rhombohedral AlP3 (R-3m)
functional: r²SCAN+rVV10
density of states within about 0.2 eV of the Fermi level: 0.039 states/eV per atom

Au7Ag3 (P-1)
functional: r2SCAN meta-GGA
lattice constant a: 4.039 Å
lattice constant b: 5.886 Å
lattice constant c: 7.737 Å

CsAcSSe (R3m), (11-20) surface, 6.7 Å film
functional: HSE06 hybrid DFT
mean distance to the nearest neighbour: 3.033 Å
distance between the film's outermost nuclei: 5.137 Å
shortest distance between two atoms: 2.799 Å

tetragonal AlPd2Y2(101) (P4/mbm), 11.7 Å film
functional: r²SCAN+SOC
density of states within about 0.2 eV of the Fermi level: 0.614 states/eV per atom